Calculated properties

Within DFT-r2SCAN, Sr2GaTaO6 (I4/m) is found to have an energy of formation of -3.1 eV per atom.

Within r²SCAN+rVV10, MgBiSbF<sub>12</sub> (P1) (-1.5% biaxial strain in the (001) plane) is found to have an energy relative to the unstrained cell of 1.216 meV/atom and a mean in-plane stress, positive in tension of -1.035 GPa.